Calculated properties

hafnium oxide (Pca2$_{1}$, orthorhombic), Sr–Ta defect pair (Sr$_\text{Hf}$–Ta$_\text{Hf}$), charge -2, spin 1/2, about C1 symmetry, nucleus: O with 1 Ta at 2.05 Å and 2 Hf at 2.12 to 2.16 Å, 2.05 Å from the atom with the most spin by HSE06 (remark: the electron may be partly the host's own) => ¹⁷O isotropic hyperfine coupling constant 3.71 MHz, electron–nuclear dipolar coupling constant T for ¹⁷O (A∥ = A$_{iso}$ + 2T) -4.18 MHz, eQV_zz/h at the ¹⁷O nucleus 2.60 MHz, asymmetry parameter of the electric-field-gradient (EFG) tensor 0.25, N↑ − N↓ in the atom's Voronoi cell 0.042 electrons, integrated p spin density inside the atomic PAW sphere 0.006 electrons